NiSi [Pnma], MnP-type structure, axes b < a < c, in uniaxial strain normal to (010), lateral lattice held | r2SCAN | frequency of the softest non-translational phonon mode in a small supercell under 12% tensile strain (negative values denote imaginary modes): 2.42 THz
oxygen vacancy complexed with nitrogen in the vicinity of the interface of amorphous Al$_{2}$O$_{3}$ with bixbyite-type In$_{2}$O$_{3}$(001), 2.4 Å into the bixbyite In2O3 from interface 1 | r2SCAN (remark: one site in one model; a metastable level in HSE06; the defect moves or rebonds away from this site; includes a wider rearrangement of the stack; the same calculation in HSE06 missed its lab check) | ε(+3/+2) − E$_{VBM}$ of bixbyite In$_{2}$O$_{3}$: 0.99 eV